Computed values

Calculations on CaZrB₂O₆ (R3̄) with DD-r2SCANH with spin-orbit coupling yield an Eg^dir − Eg (DD-r2SCANH) of 0.00 eV. With DD-r2SCANH with spin-orbit coupling, we obtain for MgCu₂SiSeS₃ (Pmn2₁) an Eg^dir − Eg (DD-r2SCANH) of 0.00 eV. Calculations on chalcopyrite LiGaTe2 (I-42d) with DD-r2SCANH with spin-orbit coupling yield an Eg^dir − Eg (DD-r2SCANH) of 0.13 eV. Calculations on Mg₃BN₃ (P4/mmm) with DD-r2SCANH yield an Eg^dir − Eg (DD-r2SCANH) of 0.229 eV. With DD-r2SCANH with spin-orbit coupling, we obtain for Ga₂GeSe (I4̄2d) an Eg^dir − Eg (DD-r2SCANH) of 0.00 eV. With DD-r2SCANH with spin-orbit coupling, we obtain for GaZn₂CuTe₄ (I4̄) an Eg^dir − Eg (DD-r2SCANH) of 0.00 eV. With DD-r2SCANH with spin-orbit coupling, we obtain for chalcopyrite AgInS2 (I-42d) an Eg^dir − Eg (DD-r2SCANH) of 0.00 eV. Calculations on RhLaO₃ (Pnma) with DD-r2SCANH with spin-orbit coupling yield an Eg^dir − Eg (DD-r2SCANH) of 0.00 eV.